RuAl (CsCl prototype) with Ru replaced by Sn at the Σ5 [001](310) STGB, 3.55 solute atoms per nm²; PBEsol + Landauer transport (remark: the same calculation in r2SCAN missed its lab check on pure metals' clean boundaries; may not be converged); specific resistance added to the clean boundary's 0.13 fΩ m²; specific resistance 2.37 fΩ m²; mean electron reflection probability 75.7 %; Landauer conductance per area 0.3190 ×10¹⁵ S/m²
α-cristobalite SiO2(101) with 4.9 single silanols per nm², reaction O-AlMeCl* + H2O → O-AlCl(OH)* + CH4 (co-reactant's ligand exchange; following O-H* + AlMe2Cl → O-AlMeCl* + CH4; the grafted Al is bonded to one O and one OH of the surface), 1.63 nm² cell; r²SCAN+rVV10; Al-O distance at the transition state (a bond that the reaction forms) 1.82 Å; H-O distance at the transition state (a bond that the reaction forms) 1.44 Å; H-C distance at the transition state (a bond that the reaction forms) 1.34 Å; O-H distance at the transition state (a bond that the reaction breaks, shorter of two) 1.06 Å; O-H distance at the transition state (a bond that the reaction breaks, longer of two) 1.32 Å; Al-C distance at the transition state (a bond that the reaction breaks) 2.04 Å
4H-silicon carbide in P6_3mc, carbon divacancy (V_C–V_C), on the quasi-cubic site of C and the quasi-cubic site of C, net spin 1 μB at charge +1 and 0 μB at charge 0; r2SCAN (remark: such barriers missed their lab check, and real ones can be far lower); Marcus capture barrier (electron capture at charge +1) 0.38 eV; classical capture barrier from the configuration-coordinate curves (hole capture at charge 0) 0.71 eV; Marcus capture barrier (hole capture at charge 0) 0.38 eV
reaction NH3* → NH2* + H* on Ru(0001) precovered with 1.3 dmpd per nm², 1.59 nm² cell, dmpd: 2,4-dimethylpentadienyl; rev-vdW-DF2; N-H distance in the transition state (breaking bond) 1.55 Å; magnitude of the transition state's imaginary frequency (rigid slab) 1144 cm-1; net Bader charge on the adsorbate in the transition state -0.29 e; zero-point correction to the forward barrier -0.25 eV